- adsorbate-free GaP(110), neutral As atom on P's site, cell cross-section 1.25 nm² parallel to the surface: RPBE//r2SCAN+rVV10 (remark: r2SCAN+rVV10 missed its lab check) E$_{seg}$ (layer 6 → top layer), negative if favorable -0.31 eV, E$_{seg}$(6→2), negative = favourable -0.03 eV, total-energy difference E$_{3rd}$ layer − E$_{6th}$ layer -0.05 eV, energy of the atom in the fourth layer relative to the sixth layer 0.00 eV
- clean GaSb(110), neutral As atom on Sb's site, 1.58 nm² cell: RPBE//r2SCAN+rVV10 (remark: r2SCAN+rVV10 missed its lab check) E$_{seg}$ (layer 6 → top layer), negative if favorable 0.11 eV, E$_{seg}$(6→2), negative = favourable -0.02 eV, total-energy difference E$_{3rd}$ layer − E$_{6th}$ layer 0.06 eV, energy of the atom in the fourth layer relative to the sixth layer -0.01 eV
- clean InSb(110), neutral Si atom on Sb's site, 1.80 nm² cell: RPBE//r2SCAN+rVV10 (remark: r2SCAN+rVV10 missed its lab check) E$_{seg}$ (layer 6 → top layer), negative if favorable 0.55 eV, E$_{seg}$(6→2), negative = favourable 0.06 eV, total-energy difference E$_{3rd}$ layer − E$_{6th}$ layer 0.09 eV, energy of the atom in the fourth layer relative to the sixth layer 0.01 eV
- adsorbate-free GaSb(110), neutral In atom on Ga's site, cell cross-section 1.58 nm² parallel to the surface: HSE06-D3(BJ)//r2SCAN+rVV10 (remark: r2SCAN+rVV10 missed its lab check) E$_{seg}$ (layer 6 → top layer), negative if favorable -0.17 eV, E$_{seg}$(6→2), negative = favourable -0.08 eV, total-energy difference E$_{3rd}$ layer − E$_{6th}$ layer -0.01 eV, energy of the atom in the fourth layer relative to the sixth layer 0.00 eV